Computed values

## CCoGd [P42/mmc], Y_Gd defect, 12.5% Y substitution
DFT-PBEsol results
lattice parameter along the a axis: 3.584 angstrom
unit-cell edge length c: 6.957 angstrom
mean dopant-site bond length (CN = 4): 2.487 angstrom
volume change per atom: -0.233 %

## Zr3Pd4Sb4 [I-42m], neutral Zr vacancy (site 1 of 2), 33-atom cell, from the pure elements
DFT-PBEsol results
defect formation enthalpy ΔHf: 4.08 eV

## Hf3Zn3N [Fd-3m], Se substituting for N, 1 in 4
DFT-PBEsol results
ΔE_sub: 3.50 eV

## Rb2K4SbBi [P-6m2], Sr substituting for Rb (next to 3 Bi and 6 K), 12.5% Sr
DFT-PBEsol results
remark: doubtful: the moment doesn't fit the electron count, so bands are partly filled on this k-mesh
total spin moment ms of the cell: 0.750 μ_B
maximum site-projected spin moment: 0.030 μ_B

## TaCrB4 [P6/mmm], (11-20) surface, 7.6 Å film
hybrid DFT (HSE06) results
remark: doubtful: the result may owe much to the strain of another method's geometry
magnetization M: 0.29 μB/atom

## AlIrRhZn [F-43m]
r²SCAN+SOC results
density of states within about 0.2 eV of the Fermi energy: 0.245 states/eV per atom
Fermi-surface average of vF: 9.071 10⁵ m/s

## (11-20)-oriented ordered Sc0.25In0.5Al0.25N surface [R3m], t_film = 4.7 Å
hybrid DFT (HSE06) results
remark: doubtful: the run may have ended in a false, metastable or unconverged electronic or spin state
theoretical E_gap: 0.00 eV

## (110)-oriented AuMoV2 surface [P4/mmm], t_film = 11.0 Å
r²SCAN+D3(BJ)+SOC results
density of states within about 0.2 eV of the Fermi energy: 1.037 states/eV per atom